Calculated properties

r2SCAN with semicore states run on InGaZnO4 with an amorphous structure, O atom (bonded to 2 In, 1 Ga and 1 Zn at 1.86 to 2.35 Å), defect-free, quenched sample 7 (remark: such values missed their lab check; a learned potential made the glass) finished: quadrupole coupling C_Q of ¹⁷O = 3.41 MHz